Calculated properties

At the PBEsol level, Sn_5 cluster on monolayer MoTe2 (most stable structure located, not reacted with the substrate) (remark: the same calculation in r2SCAN+rVV10 missed its lab check) shows an energy per atom to break the cluster up completely into isolated adatoms on the surface of 1.56 eV, an E_detach (one atom to an isolated adatom) of 2.07 eV and an energy required to break up into separate 3- and 2-atom clusters on the surface of 2.25 eV.
At the r²SCAN+rVV10 level, the etch step *PdCl + *Cl → PdCl2(g) (the Pd is an adatom, and takes Cl from the terrace) on Pd(111) with 1.0 Cl per nm² on its terrace (1.05 nm² cell) (remark: not checked against measurements; r2SCAN+rVV10's magnetism here may be an artefact) shows an E_rxn to the adsorbed product state of -0.31 eV.
At the r²SCAN level, an interstitial chlorine atom in fluorite calcium fluoride (lowest-energy state along the hop path) (remark: not checked against measurements) shows a minimum principal component of the elastic dipole tensor, charge state +1, Fermi level at the valence band maximum (positive for expansion) of 8.1 eV, a middle of the three eigenvalues of the elastic dipole P, charge state q = +1, Fermi level pinned at the VBM, P > 0 for expansion of 17.3 eV and a maximum eigenvalue of the elastic dipole tensor Pij for q = +1 and EF = E_VBM (positive = expansive) of 19.9 eV.
According to transition-state theory on RPBE//r²SCAN+rVV10, the reaction H2O → OH* + H* (dissociative adsorption) on clean InAs(110) (1.57 nm² supercell) (remark: r2SCAN+rVV10 missed its lab check on barriers) has a log10 r (r in s⁻¹ per free site), from the gas phase at 1 Torr and 100 °C of -10.7, a log10 r (r in s⁻¹ per free site), from the gas phase at 1 Torr and 200 °C of -7.9, a log10 r (r in s⁻¹ per free site), from the gas phase at 1 Torr and 300 °C of -6.1, a log10 r (r in s⁻¹ per free site), from the gas phase at 1 Torr and 400 °C of -4.8, a log10[k(100 °C)/s⁻¹], starting from the adsorbed state of -4.8 and a log10[k(200 °C)/s⁻¹], starting from the adsorbed state of -1.1.
At the PBEsol level, a Ti vacancy in a stack of monoclinic HfO2(010) between TiN(001) electrodes with 7.5 more O per nm² (electrode site coordinated to 6 N, 4.4 Å in from interface 1, density per area 9.4×10¹³ cm⁻²) (remark: one site in one model; not checked against measurements) shows a defect formation energy at the electrode's EF, with hcp Ti as the Ti reservoir of 4.33 eV.
At the HSE06 ΔSCF on r²SCAN+rVV10 geometries level, a surface Hf atom (bonded to 6 O, and to Cl of the adsorbate; 1.1 Å below the adsorbate-free surface's top heavy atom) beside the adsorbed product of the step O-H* + AlCl3 → O-AlCl2* + HCl on OH-terminated m-HfO2(001) (7.6 bridging OH nm⁻²) (surface concentration Γ = 0.95 nm⁻²) (remark: its lab check passed, but had no case like this; the product may have lower forms; less sure for a transition metal in a compound) shows a ΔEB(Hf 4f7/2) relative to the substrate line of 0.02 eV.
According to r²SCAN, a Ga atom (bonded to 4 O; 3.53 Å from the defect) at interstitial H (charge +1; as a hydroxyl; nearest metals Ga at 2.4 Å, In at 2.7 Å, Ga at 3.0 Å, Zn at 3.1 Å and Ga at 3.4 Å) in non-crystalline In–Ga–Zn oxide with [In]:[Ga]:[Zn] = 1:4:1 (remark: such values missed their lab check; a learned potential made the glass) has a C_Q(⁷¹Ga) of 31.7 MHz and an EFG tensor asymmetry of 0.43.
At the r²SCAN on HSE06 geometries level, a substitutional zinc impurity at the tin site paired with an oxygen vacancy in rutile tin dioxide (charge +1, spin 1/2, about Cs symmetry, nucleus: Sn with 6 O at 2.04 to 2.08 Å, 4.77 Å from the atom with the most spin, mean of 2 alike) (remark: the isotropic part lacks core polarization) shows a ¹¹⁹Sn isotropic hyperfine parameter of 26.9 MHz and an axial component b of the tin-119 hyperfine tensor (A∥ = A_iso + 2b) of -1.24 MHz.
According to transition-state theory on r²SCAN+rVV10, the reaction H* + H* → H2(g) (recombinative desorption) at two top atoms that face each other across a trough (Ge-H and Ge-H) on Si(110):H (1.25 nm² supercell) (remark: this method missed its lab check on barriers) has a log10(k/s⁻¹) at 400 °C of 0.9, a log10(k/s⁻¹) at 600 °C of 4.1, a log10(k/s⁻¹) at 800 °C of 6.1 and a log10(k/s⁻¹) at 1000 °C of 7.5.
According to PBE0-D3(BJ)/SMD//B3LYP-D4 with no outer waters and a literature proton hydration energy, H⁺ dissociation from aqueous [Te(C6H5O7)(OH)4]⁻ to form [TeO(C6H5O7)(OH)3]²⁻ (ligand, in any protonation state: citrate) (remark: the same calculation in ωB97M-V/SMD missed its lab check; the method's mean absolute error on like measurements is 4.1 log units) has an acid dissociation exponent at 25 °C of 5.5.
At the r²SCAN level, polar orthorhombic (Pca21) HfO2 with Ca on 6.25% of the cation sites and compensating vacancies on 3.12% of the O sites ((001) film at -2% biaxial strain, one quasi-random Hf30Ca2O62 cell, uniform polarization reversal through the tetragonal structure) (remark: not checked against measurements) shows a ferroelectric switching barrier of 62.5 meV per formula unit, an energy of the switched state relative to the initial state, with the dopant sites unchanged of 50.2 meV per formula unit and a half the switched polarization along c of 46.8 μC/cm2.
At the RPBE on rescaled r²SCAN geometries level, F trapped at a vacancy of Al in Ta2AlC [P63/mmc] (F next to 2 Al and 2 Ta, including the vacancy's formation, F taken from HF with release of H2, removed Al referred to the pure element) (remark: not checked against measurements) shows a dissolution energy neglecting zero-point vibrations of 2.56 eV and a solution energy with zero-point vibrational energy (ZPVE) evaluated at the r2SCAN level of 2.51 eV.
At the transition-state theory with Eckart tunneling on PW6B95-D3(BJ)//ωB97X-D3(BJ) level, the protolytic elimination of HCl from WCl2I3 + HI to form WClI4 in the gas phase (remark: the same calculation in ωB97M-V missed its lab check on rates; strong spin-orbit coupling is left out) shows a log₁₀[k∞(100 °C)/(cm³ molec⁻¹ s⁻¹)] of -16.4, a log₁₀[k∞(200 °C)/(cm³ molec⁻¹ s⁻¹)] of -15.9, a log₁₀[k∞(300 °C)/(cm³ molec⁻¹ s⁻¹)] of -15.6 and a log₁₀[k∞(400 °C)/(cm³ molec⁻¹ s⁻¹)] of -15.3.
According to r²SCAN on PBEsol geometries, random substitution of rhodium by palladium in cubic rhodium (Rh) [Fm-3m, #225] (5.8 defects per 100 lattice sites) has an approximate Rh share of the projected DOS at the Fermi level of 95 % and an approximate Pd share of the projected DOS at the Fermi level of 5 %.
According to HSE06 on r²SCAN geometries, an In atom (neighbours O at 2.12, 2.23, 2.24, 2.25, 2.45 and 2.52 Å; H at 1.91 Å; nearest metal In at 3.22 Å; 1.91 Å from the defect) at interstitial H (charge -1; as H on metal; nearest metals In at 1.9 Å, In at 2.0 Å, In at 2.8 Å, In at 3.3 Å and In at 3.6 Å) in glassy In2O3 (remark: such values missed their lab check, which had only other elements; a learned potential made the glass; usually not the lowest form at this charge) has a ¹¹⁵In quadrupolar coupling constant C_Q of 194 MHz and an EFG tensor asymmetry of 0.77.
According to PBE0-D3(BJ)/SMD//B3LYP-D4, the SiF3-BH3⁻ Si-B bond cleaved by OH⁻ in water (cluster model of boron-doped silicon) (3 additional explicit H₂O, etchant at 1 mol L⁻¹, associative reaction path) (remark: this method missed its lab check; continuum solvation is poor at so high a charge) has a ΔG of the reactant complex vs. separated reactants (25 °C) of 40.5 kJ mol⁻¹, a ΔG of TS1 for Si-O bond formation at 25 °C with respect to the separate reactants of 70.6 kJ mol⁻¹, a free energy of intermediate 1 (adduct) at 25 °C with respect to the separated reactants of 34.2 kJ mol⁻¹, a ΔG of TS2 vs. separated reactants (H transfer, 25 °C) of 112.7 kJ mol⁻¹, a ΔG(separated reactants → adduct Int2) at 25 °C of 24.9 kJ mol⁻¹ and a TS3 free energy referenced to the free reactants (H transfer, 25 °C) of 23.9 kJ mol⁻¹.
According to detailed balance with unit sticking on optB88-vdW//rev-vdW-DF2, CH3C(CH3)O adsorbed on Pt(111) (remark: the same calculation in rev-vdW-DF2 missed its lab check on binding energies) has a base-10 logarithm of the desorption rate constant in s⁻¹ at 200 °C of 9.7, a base-10 logarithm of the desorption rate constant in s⁻¹ at 300 °C of 10.9 and a base-10 logarithm of the desorption rate constant in s⁻¹ at 400 °C of 11.7.
According to HISS, Mg on Si's site next to interstitial C in 4H-SiC [P63mc] (on the quasi-cubic site of Si, net spin 1 μB at charge +1 and 0 μB at charge 0, in a metastable form at charge +1) has a ΔQ (+1/0) of 0.89 amu^½ Å and a largest shift in atomic position between the relaxed +1 and 0 charge states of 0.08 Å.
According to r²SCAN on HSE06 geometries, a substitutional chlorine impurity at the oxygen site paired with a substitutional zinc impurity at the gallium site in β-gallium oxide [C2/m, #12] (charge +1, spin 1/2, on the Ga site with 4 O at a mean 1.84 Å and the O site with 3 Ga at a mean 1.91 Å, about C1 symmetry, nucleus: Ga with 4 O at 1.82 to 1.90 Å, 1.9 Å from the atom with the most spin) has an e²qQ/h for ⁶⁹Ga of 26.4 MHz and a site spin magnetisation (Voronoi-cell integration) of -0.004 electrons.
At the r²SCAN level, a Zn atom (with a share of the trapped electrons; neighbours O at 1.97 and 2.09 Å; nearest metal Ga at 2.42 Å; 1.5 Å from the defect) at an O vacancy with one H 3.4 Å away (charge -1; as H on metal; the missing O was bonded to 1 Ga and 3 Zn; the metals nearest to the vacant site are Zn at 1.5 Å, Ga at 1.6 Å, Zn at 2.8 Å, Zn at 3.3 Å and Zn at 3.4 Å) in amorphous In-Ga-Zn oxide (In:Ga:Zn = 1:1:2) (remark: a learned potential made the glass; metals trap two of the electrons, and in HSE06 such forms are almost never as stable as charge +1) shows a change in s-orbital occupation in the atomic sphere relative to the same atom in the defect-free structure of 0.13.
At the PBE0-D3(BJ)/SMD//B3LYP-D4 level, the cleavage of the Sn–O bond by HF in water for the SnF3-OSn(OH)3 cluster model of SnO2 (3 additional explicit waters, etchant concentration 1 mol/L, via initial coordination of the entering group to the metal) (remark: this method missed its lab check; the metal has fewer neighbors than in many solids, so may react far more easily than its film; the metal may hold too few waters; ωB97M-V's barriers on metals are below measured ones; forms with a further bridge, which can be much lower, were left out) shows a ΔG‡ at 25 °C (maximum rise in G from the reactants or any prior minimum) of 65.3 kJ mol⁻¹ and a per-bond log10 TST rate (rate in s⁻¹) for 1 M etchant at T = 25 °C of 1.4.
At the level of a mean-field microkinetic model on rev-vdW-DF2 (worse than guessing on published processes), thermal ALD of Ni on Ni(111) from Ni(tmeda)Cl2, then NH3, then H2 (doses: 10 Pa for 2 s then 100 Pa for 10 s then 100 Pa for 10 s, with 5 s purges, tmeda: tetramethylethylenediamine) (remark: this model missed its lab check; the model has no sink for the precursor's carbon, so any that stays limits growth; self-limited growth) shows a net per-cycle Ni growth at 200 °C of 0.95 atoms/nm², a net per-cycle Ni growth at 300 °C of 3.0 atoms/nm² and a net per-cycle Ni growth at 400 °C of 3.5 atoms/nm².
According to PBEsol, diffusion of the Ta vacancy along the (11-22) twin boundary in WC-type TaN (remark: not checked against measurements; the defect probably lies lower away from the boundary) has a segregation energy of the defect from the TaN lattice interior (negative = trapped at the boundary) of -1.18 eV.
At the rev-vdW-DF2 level, the reaction Cu(P(CH3)3)(acac)* → Cu(CH3C(O)CHC(CH2)O)(P(CH3)3)* + H* on Al/Cu-terminated θ-CuAl2(101) (acac: acetylacetonate) (remark: this method puts whole depositions too far uphill) shows a reaction energy with each species adsorbed separately of -0.18 eV.